DFT results

According to r²SCAN+rVV10, the TiCl4/monoclinic ZrO2(001) adsorption system, bare surface (non-dissociative adsorption, θ = 0.93 nm⁻²) (remark: the surface is metastable, as it has a lower form; at best metastable, as a reacted form is lower in r2SCAN+rVV10) has a shortest adsorbate–surface Cl–Zr distance of 2.70 angstrom, a shortest adsorbate–surface Ti–O distance of 1.73 angstrom and a largest-magnitude change in Ti-Cl bond length on adsorption (signed) of 0.335 angstrom.